Computed values

- ScIBr (space group P2_1/m): r2SCAN+rVV10 Sc-projected spin moment magnitude from a calculation with spin-orbit coupling 0.57 μB